Computed values

With ωB97M-V/SMD//B3LYP-D4, we obtain for the aqueous cleavage of the Si-Si bond of SiH2(NH2)-SiH3 (a cluster model of silicon-rich nitride) by F⁻ (3 additional explicit water molecules, 1 M etchant, associative mechanism) (remark: this method missed its lab check) an electronic energy of the third intermediate relative to the separated reactants (adduct) of -55.6 kJ/mol, an electronic energy of the fourth transition state relative to the separated reactants (Si-Si breaks) of -34.4 kJ/mol, an electronic energy of the fourth intermediate relative to the separated reactants (with the bond broken and a new group on the center) of -69.6 kJ/mol, an electronic energy of the fifth transition state relative to the separated reactants (H transfer) of -42.4 kJ/mol and an electronic energy of the product complex relative to the separated reactants of -139.5 kJ/mol.
Calculations on F on O's site next to interstitial H in α-Al2O3 in R-3c (net spin 0 μB at charge +2 and 1 μB at charge +1, in a metastable form at charge +2) with DD-r2SCAN (remark: one charge is never the lowest (negative U); the pair isn't bound at some charges; such values missed their lab check) yield a vertical photoionization energy (electron release from charge +1) of 8.31 eV and a vertical emission energy if radiative (hole capture at charge +1) of 1.84 eV.
Calculations on perovskite BaZrO3 with 1 Y for Zr and 1 Nb for Zr in 8 formula units (lowest arrangement found, stress-free, space group P4/m, pseudocubic axes a ≤ b ≤ c, single domain at 0 K and fixed strain) with DFT (LDA) (remark: not checked against measurements) yield a permittivity between fields of ±1 MV/cm (along b) of 71.9, a polarization induced by 1 MV/cm (along b) of 6.28 μC/cm² and an energy density stored at 1 MV/cm (along b) of 2.94 J/cm³.
Calculations on CH on S's site in free-standing monolayer GaS with r2SCAN+rVV10 yield a most stable charge with Fermi level in mid gap of -1 e.